Calculated properties

DFT-PBEsol gives Ta substituting for Cr in Cr3Si (space group Pm-3n) (1 in 24) a density of states within about 0.4 eV of the Fermi level of 0.669 states/eV per atom.